| Crystal | Symmetry | System | Method | Remark | Result |
|---|---|---|---|---|---|
| elemental rhodium (Rh) | Fm-3m, cubic | (111) ISF, 3% out-of-plane tensile strain, with work against the resulting constant stress counted in the energy | r2SCAN | not checked against measurements | fault energy per unit area 229 mJ/m² |
| cadmium monosulfide (CdS) | P6_3mc, hexagonal | IDB*-type inversion domain boundary on the (10-10) plane | HSE06 on r2SCAN geometries | not checked against measurements | fault energy per unit area 94.3 mJ/m² |
| gallium monoarsenide (GaAs) | P6_3mc, hexagonal | four-layer ABC-stacked (cubic) inclusion on (0001), both boundaries taken together | r2SCAN | not checked against measurements | fault energy per unit area -109 mJ/m²; unrelaxed fault energy -105 mJ/m² |
| TiAl | P4/mmm | superlattice intrinsic stacking fault on (111), with a shift of 1/6[11-2], under 3% tensile strain along the plane's normal, counting the work against that constant stress | RPBE on r2SCAN geometries | the same calculation in r2SCAN missed its lab check | fault energy per unit area 178 mJ/m² |
| gallium(III) antimonide (GaSb) | F-43m, cubic | anti-phase boundary on the (110) plane, electron concentration 2×10²⁰ cm⁻³ | HSE06 on r2SCAN geometries | not checked against measurements; the cell has little or no gap | fault energy per unit area 209 mJ/m² |
| beryllium selenide (BeSe) | F-43m, cubic | coherent twin interface on the (111) plane, ortho-twin | PBEsol on r2SCAN geometries | not checked against measurements | fault energy per unit area 10.7 mJ/m² |
| intrinsic (111) stacking fault in a random A1-type Cu0.917Al0.083 solid solution | - | without solute segregation | RPBE on r2SCAN geometries | the same calculation in r2SCAN missed its lab check | γ_SF 6.1 mJ/m² |
| carborundum (SiC) | P6_3mc, hexagonal | single-layer Shockley stacking fault, (3,1) in Zhdanov's notation, in the (0001) plane, 4H stacking, Zhdanov indices ordered towards the Si face, ε_⊥ = −3%, negative for compression, with work against the corresponding constant stress counted | PBEsol on r2SCAN geometries | not checked against measurements | fault energy per unit area 21.0 mJ/m² |